First-principles data

Formula	Space group	Case	Theory	Remark	Principal component of A(¹⁴N) with the smallest absolute value [MHz]	¹⁴N principal hyperfine coupling constant (middle by magnitude) [MHz]	Largest-magnitude principal value of the ¹⁴N hyperfine tensor [MHz]	Part of the ¹⁴N hyperfine constant a_iso due to core-electron spin polarization [MHz]
hexagonal BN	-	C-on-B substitution, at the measured lattice, charge 0, spin 1/2, about C3v symmetry, nucleus: N with 1 C at 1.41 Å and 2 B at 1.45 Å, 1.41 Å from the atom with the most spin, mean of 3 alike	hybrid DFT (HSE06)	-	-1.72	-6.58	-6.69	-0.36
sinoite (Si₂N₂O)	-	H interstitial next to a B-on-Si substitution, charge -1, spin 1/2, about C1 symmetry, nucleus: N with 3 Si at 1.72 Å, 2.63 Å from the atom with the most spin	hybrid DFT (HSE06)	this charge is never the stable one	2.98	3.00	7.71	-1.31
wurtzite AlN	P63mc	Al on N's site, charge +3, spin 1/2, about C1 symmetry, nucleus: N with 4 Al at 1.81 to 1.89 Å, 3.07 Å from the atom with the most spin	hybrid DFT (HSE06)	this charge is never the stable one	13.1	13.3	22.6	-2.81
β-Si₃N₄	-	Sb-on-N substitution, charge +1, spin 1/2, on the N site with 3 Si at a mean 1.74 Å, about Cs symmetry, nucleus: N with 3 Si at 1.75 to 1.76 Å, 2.69 Å from the atom with the most spin, mean of 2 alike	hybrid DFT (HSE06)	this charge is never the stable one	18.0	18.1	37.4	-6.08
α-quartz SiO2	P3221	Ga on Si's site next to N on O's site, charge 0, spin 1, about C1 symmetry, nucleus: N with 1 Si at 1.77 Å and 1 Ga at 2.00 Å, part of the defect and with the most spin	hybrid DFT (HSE06)	-	-19.8	45.7	47.3	-43.7
anatase TiO₂	I4₁/amd, no. 141	N-on-O substitution, charge +2, spin 1/2, about Cs symmetry, nucleus: N with 1 O at 1.37 Å and 3 Ti at 1.97 to 2.69 Å, part of the defect and with the most spin	hybrid DFT (HSE06)	this charge is never the stable one	-6.38	-10.7	105	-38.6
4H-SiC	-	O interstitial next to the N interstitial, 4H polytype, charge +2, spin 1/2, about Cs symmetry, nucleus: N with 2 C at 1.39 to 1.43 Å and 1 Si at 1.68 Å, part of the defect and with the most spin	hybrid DFT (HSE06)	-	-1.91	-2.08	60.9	-21.2
GaN	-	antisite Ga on the N sublattice, charge +2, spin 1, about C3v symmetry, nucleus: N with 4 Ga at 1.92 to 1.96 Å, 3.3 Å from the atom with the most spin, mean of 3 alike	hybrid DFT (HSE06)	-	2.42	2.47	5.57	-0.86
β-Ga₂O₃	C2/m, no. 12	N-on-O substitution next to a C-on-O substitution, charge 0, spin 1/2, on the O site with 3 Ga at a mean 1.87 Å and the O site with 3 Ga at a mean 1.87 Å, about Cs symmetry, nucleus: N with 1 C at 1.43 Å and 3 Ga at 1.97 to 2.06 Å, part of the defect, 1.43 Å from the atom with the most spin	hybrid DFT (HSE06)	this charge is never the stable one	-4.66	-4.72	18.9	-7.29
InGaZnO₄	P2/m, no. 10	N-on-O substitution next to a Li-on-Zn substitution, Ga and Zn ordered in rows, charge +1, spin 1/2, on the O site with 2 Ga and 2 Zn at a mean 2.03 Å, about C1 symmetry, nucleus: N with 1 O at 1.35 Å and 2 Ga at 1.90 to 2.10 Å, part of the defect and with the most spin	hybrid DFT (HSE06)	this charge is never the stable one	-5.88	-7.71	75.5	-27.0
bixbyite In₂O₃	Ia3̄, no. 206	Si-on-In substitution next to a N-on-O substitution, charge +3, spin 1/2, on the In site with 6 O at a mean 2.19 Å, about C1 symmetry, nucleus: N with 1 O at 1.36 Å and 1 Si at 1.79 Å, part of the defect and with the most spin	hybrid DFT (HSE06)	-	-3.49	-5.91	107	-37.3
MgO	-	N-on-O substitution, charge 0, spin 1/2, about D3d symmetry, nucleus: N with 6 Mg at 2.13 to 2.14 Å, part of the defect and with the most spin	hybrid DFT (HSE06)	-	-24.5	-24.5	82.5	-35.2